DFT results

hexagonal Ni6ZnIn (P-6m2, #187), no spin / r2SCAN / volume: 11.9 Å³/atom
cubic gallium(III) antimonide (GaSb) (Pa-3, #205), +1.6% biaxial strain in the (111) plane / PBEsol / volume: 26.5 Å³/atom
NbS2 (P63/mmc), started as P63/mmc / HSE06+D3(BJ) / volume: 17.6 Å³/atom
tetragonal MnCo2Tl3 (P4/mmm, #123) / HSE06 (remark: doubtful) / volume: 20.7 Å³/atom
Sc6Ru3Pd2 (Immm) / HSE06 / volume: 18.0 Å³/atom
monoclinic Ca8Ni3Pb (Pm, #6) / PBEsol / volume: 29.8 Å³/atom
monoclinic SrCa5Pt3Li3 (Cm, #8) / HSE06 / volume: 28.9 Å³/atom
cubic NbCr3C4 (Pm-3m, #221), -3% biaxial strain in the (001) plane / PBEsol / volume: 8.7 Å³/atom